When LaZnGa (space group Imma) is calculated with PET-OMat-S (machine-learned potential), the mean atomic volume is 21.6 Å³/atom.

We ran r²SCAN+D3(BJ) on Ti$_6$PdSn (space group P$\bar{3}$, No. 147) and found that its mean atomic volume is 16.5 Å³/atom.